First-principles data

amorphous InGaZnO₄ with a low mass density of 5.53 g cm⁻³, O atom (bonded to 3 In and 1 Zn; to 2 In and 1 Zn without the defect; 3.91 Å from the defect) at an O vacancy (charge 0; the missing O was bonded to 3 In and 1 Ga; nearest metals In at 1.5 Å, Ga at 1.8 Å, In at 2.6 Å, In at 2.7 Å and Ga at 3.2 Å) by HSE06 on r2SCAN geometries (remark: such values missed their lab check; a learned potential made the glass; includes a lasting rearrangement of the glass) → ¹⁷O NMR quadrupolar coupling parameter C_Q -2.67 MHz